At the HSE06 level, Ga substituting for Ge (GaGe) in CuTiGe (I4/mmm) (1 in 18) shows a substitution energy of 0.62 eV. According to HSE06, Ti substituting for Nb in Hf2NbSb (P4/mmm) (1 in 8) has a substitution energy of 0.18 eV.